compound	symmetry	system	method	volume per atom [Å3/atom]
Ta2CrN3	P-62m	at 3 GPa	PET-OMat-S (machine-learned potential)	10.7